Calculated properties

Formula; Space group; Method; Result
LiInNpCl6; P-31c; r²SCAN+U; "electrons per atom (filled shells, Cl 3p) 5.4; band centre from the valence band top (filled shells, Cl 3p) -2.58 eV"
YCu2; Imma; r2SCAN; "shear modulus 18.8 GPa; Young's modulus 52.6 GPa; Poisson ratio 0.40; density 6.78 g/cm³; hydrostatic bulk modulus 86.4 GPa; universal anisotropy index 0.87"